Simulation summary

Formula & Symmetry & System & Theory & Remark & Theoretical energy gap [eV] \\
\hline
Si$_{2}$S$_{3}$O & C2, No. 5 & - & revTPSS & - & 3.56 \\
ZnPt$_{2}$Rh & I4/mmm, No. 139 & (100) face, 5.8 Å film & DFT (PBEsol) & - & 0.00 \\
HgAsP & P3m1, No. 156 & (11-20) face, 5.2 Å film & HISS & - & 1.25 \\
IrNi2 & I4/mmm & (001) surface, 5.1 Å film & OFR2 & - & 0.00 \\
Ba2SbSnP & P21/m & (010) surface, 4.6 Å film & DFT (r2SCAN) & - & 0.54 \\
Ge$_{5}$Se$_{3}$S$_{3}$ & Cm, No. 8 & - & mBEEF & - & 0.00 \\
MnSbO$_{4}$ & P2/c, No. 13 & - & hybrid DFT (HSE06) & doubtful & 2.16 \\
ordered Hf$_{0.5}$Ti$_{0.5}$C & - & (100) film, about 10 Å thick ({110} on the underlying cubic axes) & HISS & - & 0.00 \\